Computed values

compound	case	method	remark	result
the aqueous reaction H2O + Zr(OH)(OSiH3)3 → SiH3(OH) + Zr(OH)2(OSiH3)2	undissociated molecules at 1 mol/L in pure water, no explicit solvent	ωB97M-V/C-PCM//B3LYP-D4	checked against only a few measurements	reaction Gibbs energy Δ_rG at 25 °C 19.3 kJ/mol
aqueous reaction H2O2 + H16Ge10O2 (SMILES [OH][Ge]1([OH])[GeH]2[GeH2][GeH]3[GeH2][GeH]([GeH2]2)[GeH2][GeH]1[GeH2]3) → H2O + H16Ge10O3 (SMILES [OH][Ge]1([OH])[O][GeH]2[GeH2][GeH]3[GeH2][GeH]([GeH2]2)[GeH2][GeH]1[GeH2]3)	solutes in molecular (undissociated) form, 1 M in pure water, implicit solvation only	ωB97M-V/SMD//B3LYP-D4	checked against only a few measurements	reaction Gibbs energy Δ_rG at 25 °C -360.9 kJ/mol; electronic energy difference ΔE_el (products minus reactants) -377.6 kJ/mol
reaction H2O2 + Ti(OH)3(NHTiF3) → TiF3(OOH) + Ti(OH)3(NH2) in aqueous solution	solutes in molecular (undissociated) form, 1 M in pure water, implicit solvation only	LC-ωPBE-D3(BJ)/SMD//B3LYP-D4	checked against only a few measurements	reaction Gibbs energy Δ_rG at 25 °C -88.1 kJ/mol
HF(aq) + In(OH)2(OInCl2(H2O))(H2O)(aq) → InFCl2(H2O)(aq) + In(OH)3(H2O)(aq)	solutes in molecular (undissociated) form, 1 M in pure water, implicit solvation only	DLPNO-CCSD(T)/CBS//B3LYP-D4 plus ωB97M-V/SMD solvation	checked against only a few measurements; the continuum hydrates HF too weakly	reaction Gibbs energy Δ_rG at 25 °C 8.6 kJ/mol
reaction H2O + Sn(OH)3(OSiF3) → SiF3(OH) + Sn(OH)4 in aqueous solution	solutes in molecular (undissociated) form, 1 M in pure water, implicit solvation only	r2SCAN-D4/SMD//B3LYP-D4	checked against only a few measurements	reaction Gibbs energy Δ_rG at 25 °C -1.2 kJ/mol
reaction HCl + ZrF3(OSi(OH)3) → Si(OH)4 + ZrF3Cl in aqueous solution	solutes in molecular (undissociated) form, 1 M in pure water, implicit solvation only	r2SCAN-D4/SMD//B3LYP-D4	checked against only a few measurements	reaction Gibbs energy Δ_rG at 25 °C -14.7 kJ/mol
reaction SiH(CH3)2(OSiH3) + H2O → SiH(OH)(CH3)2 + SiH3(OH) in aqueous solution	solutes in molecular (undissociated) form, 1 M in pure water, implicit solvation only	ωB97M-V/C-PCM//B3LYP-D4	checked against only a few measurements	reaction Gibbs energy Δ_rG at 25 °C 7.0 kJ/mol
reaction HF + Si(OH)2(OSiH3)(CH2CH2CH2NH2) → SiF(OH)2(CH2CH2CH2NH2) + SiH3(OH) in aqueous solution	solutes in molecular (undissociated) form, 1 M in pure water, implicit solvation only	DLPNO-CCSD(T)/CBS//B3LYP-D4 plus ωB97M-V/SMD solvation	checked against only a few measurements; the continuum hydrates HF too weakly	reaction Gibbs energy Δ_rG at 25 °C -32.1 kJ/mol
the aqueous reaction H3PO4 + AlCl2(SbH2)(H2O) → P(O)(OH)2(OAlCl2(H2O)) + SbH3	undissociated molecules at 1 mol/L in pure water, no explicit solvent	ωB97M-V/SMD//B3LYP-D4	checked against only a few measurements	reaction Gibbs energy Δ_rG at 25 °C -114.0 kJ/mol; electronic energy difference ΔE_el (products minus reactants) -116.3 kJ/mol
reaction HF + Si(OH)3(OSc(OH)2(H2O)) → Si(OH)4 + ScF(OH)2(H2O) in aqueous solution	solutes in molecular (undissociated) form, 1 M in pure water, implicit solvation only	PBE0-D3(BJ)/SMD//B3LYP-D4	checked against only a few measurements; the continuum hydrates HF too weakly	reaction Gibbs energy Δ_rG at 25 °C -45.4 kJ/mol
reaction S(O)2(OH)(OOH) + GeH2(OH)(SiH3) → H2SO4 + GeH2(OH)(OSiH3) in aqueous solution	solutes in molecular (undissociated) form, 1 M in pure water, implicit solvation only	LC-ωPBE-D3(BJ)/SMD//B3LYP-D4	checked against only a few measurements	reaction Gibbs energy Δ_rG at 25 °C -470.2 kJ/mol
aqueous reaction HF + H16GeO2Si9 (SMILES [OH][Ge]1([OH])[SiH]2[SiH2][SiH]3[SiH2][SiH]([SiH2]2)[SiH2][SiH]1[SiH2]3) → H17FGeO2Si9 (SMILES [OH][Ge]([OH])([F])[SiH]1[SiH2][SiH]2[SiH2][SiH2][SiH2][SiH]([SiH2]2)[SiH2]1)	solutes in molecular (undissociated) form, 1 M in pure water, implicit solvation only	PBE0-D3(BJ)/SMD//B3LYP-D4	checked against only a few measurements; the continuum hydrates HF too weakly	reaction Gibbs energy Δ_rG at 25 °C -14.4 kJ/mol